Computed values

At the WC level, LiCo3Fe3SiGe3 (space group R3m) (remark: doubtful: it includes the strain energy of another functional's geometry) shows a mixing energy relative to LiCo3Fe3Ge4 and LiCo3Fe3Si4 in the R3m structure of -5.798 meV/atom.